{"compound": "NbSnPtSe2S4", "system": "sheet", "method": "optB88-vdW", "ΔE_mix vs. isostructural 2D NbSnPtS6 and 2D NbSnPtSe6 [meV atom⁻¹]": 11.43}